Calculated properties

otherwise H-covered Si(001)-2×1, strained by −3.0% in its plane, reaction Cl* + H* → HCl(g) (recombinative desorption) at the two atoms of one dimer (Si-Cl and Si-H), 2.22 nm² cell by ωB97M-V//r2SCAN+rVV10 with a CCSD(T) cluster correction (remark: r2SCAN+rVV10 missed its lab check on barriers; the saddle may be that of another motion) -> activation energy 2.79 eV, energy barrier of the reverse surface reaction, from adsorbed products 0.00 eV, overall energy barrier including desorption (largest rise from any state to a later one) 3.05 eV
amorphous SiO2 surface bearing 4.1 OH groups per nm², reaction O-H* + hexyne → O-(hexyne·H)* (hexyne = 3-hexyne), 1.45 nm² surface unit cell by r2SCAN+rVV10 (remark: this method missed its lab check on barriers; one patch of a glass that a learned potential made; the slab has a lower form) -> activation energy from the adsorbed state 1.56 eV, transition-state energy relative to the separated reactants 0.68 eV